First-principles data

Si3C (Cmcm, No. 63), neutral O interstitial, 32 atoms per supercell by PBEsol => density of states within about 0.4 eV of the Fermi level 0.178 states/eV per atom
Au4Cu3 (I4/mmm, No. 139), neutral Au-on-Cu antisite (13-fold site), 35 atoms per supercell by HSE06 => density of states within about 0.4 eV of the Fermi level 0.236 states/eV per atom
β-W, Mn on a lattice site (12-fold site), 1 in every 32 substituted by r2SCAN => density of states within about 0.4 eV of the Fermi level 0.412 states/eV per atom, spin polarisation near the Fermi level 7.22 %, net spin moment of the cell 1.75 μB, largest spin moment on one atom 2.510 μB
Zr2TiMnS6 (R3, No. 146), Co-for-Mn substitution, 1 in every 4 substituted by PBEsol => density of states within about 0.4 eV of the Fermi level 0.487 states/eV per atom, spin polarisation near the Fermi level -19.79 %, net spin moment of the cell 12.43 μB, largest spin moment on one atom 3.660 μB
In6GaTe4Se3 (Cm, No. 8), P-for-Se substitution (site 3 of 3), 1 in every 9 substituted by HSE06 => density of states within about 0.4 eV of the Fermi level 0.290 states/eV per atom
Ba2Cu3O5 (C2/m, No. 12), Zn-for-Cu substitution (4-fold site), 1 in every 15 substituted by HSE06 => density of states within about 0.4 eV of the Fermi level 0.162 states/eV per atom
CuO (P42/mmc), Ge substituting for O, 25% Ge by PBEsol => density of states within about 0.4 eV of the Fermi level 0.149 states/eV per atom
PtAg4 (R-3m), Au substituting for Ag (next to 12 Ag), 1 in 28 by LDA => density of states within about 0.4 eV of the Fermi level 0.334 states/eV per atom
VMn3Te8 (R-3m, No. 166) by r2SCAN => density of states within about 0.4 eV of the Fermi level 0.423 states/eV per atom, spin polarisation near the Fermi level 58.00 %, largest spin moment on one atom 3.680 μB
Mg4In2N (I41/amd) by v2-sregTM => density of states within about 0.4 eV of the Fermi level 0.173 states/eV per atom
Ni2CuAl3 (P21/m, No. 11) by PBEsol => density of states within about 0.4 eV of the Fermi level 0.295 states/eV per atom
Hf3Zr2TiAg6 (Cmm2) by r2SCAN => density of states within about 0.4 eV of the Fermi level 0.518 states/eV per atom, shear modulus (Hill average) 53.28 GPa, Young's modulus (Hill average) 139.5 GPa, energy of mixing from HfZrAg2 and HfTiAg2 in the P4mm structure 7.940 meV/atom, Poisson's ratio (Hill average) 0.309, longitudinal speed of sound in a polycrystal 4.349 km/s
CaZnGe (P-6m2, No. 187) by HSE06 => density of states within about 0.4 eV of the Fermi level 0.161 states/eV per atom
Fe5B2Si (I4/mcm, No. 140), Mg-for-Si substitution, 1 in every 4 substituted by HSE06 => density of states within about 0.4 eV of the Fermi level 0.270 states/eV per atom, spin polarisation near the Fermi level -28.25 %, net spin moment of the cell 51.26 μB, largest spin moment on one atom 2.870 μB
La4Ir3Ga (Pmm2, No. 25) by r2SCAN => density of states within about 0.4 eV of the Fermi level 0.585 states/eV per atom
HfTa2V3C6 (P4mm), neutral Ta vacancy (site 1 of 2), 48-atom cell by r2SCAN => density of states within about 0.4 eV of the Fermi level 0.382 states/eV per atom
Co2N (Pnnm) by OFR2 => density of states within about 0.4 eV of the Fermi level 0.922 states/eV per atom
TiNiP (Pnma), Al substituting for Ni, 1 in 8 by HSE06 => density of states within about 0.4 eV of the Fermi level 0.400 states/eV per atom
ordered Sn0.25Ge0.625Si0.125 (Pm, No. 6), As-for-Sn substitution (next to 2 Ge and 2 Si), dopant: As, 12.5% by LDA => density of states within about 0.4 eV of the Fermi level 0.178 states/eV per atom
Be4B (P4/nmm), Zn substituting for Be (11-fold site), 12.5% Zn by r2SCAN => density of states within about 0.4 eV of the Fermi level 0.096 states/eV per atom
ScGe (Pnma) by LDA => density of states within about 0.4 eV of the Fermi level 0.516 states/eV per atom
Ba6Ag5Ga (C2/m, No. 12), Zn-for-Ag substitution (site 3 of 3), 1 in every 10 substituted by r2SCAN => density of states within about 0.4 eV of the Fermi level 0.763 states/eV per atom
rutile VO2 (P42/mnm), C substituting for O, 1 in 16 by r2SCAN => density of states within about 0.4 eV of the Fermi level 0.327 states/eV per atom, spin polarisation near the Fermi level 98.37 %, net spin moment of the cell 6 μB, largest spin moment on one atom 1.079 μB
ZrNb2MoS8 (P3m1, No. 156), Cr-for-Nb substitution (site 1 of 2), 1 in every 6 substituted by rVV10 => density of states within about 0.4 eV of the Fermi level 0.390 states/eV per atom, spin polarisation near the Fermi level -21.87 %, net spin moment of the cell 3.22 μB, largest spin moment on one atom 1.801 μB